Q: What does GGA-PBEsol give for the (010) Ag2CdSiSSe3 surface (Cm, monoclinic) (12.2 Å film)?
A: The CBM depth below vacuum is 4.59 eV.

Q: What does HSE give for a film with its surfaces parallel to the (0001) planes of LaBr3 (about 11 Å thick, with I for the outermost Br)?
A: The CBM depth below vacuum is 2.85 eV.

Q: What does SCAN+rVV10 give for the (100) Ag2CdSiS4 surface (I-42m, tetragonal) (13.8 Å film)?
A: The CBM depth below vacuum is 5.25 eV.

Q: What does HSE give for the (100) K4AgCl5 surface (I4, tetragonal) (14.3 Å film)?
A: The CBM depth below vacuum is 1.67 eV.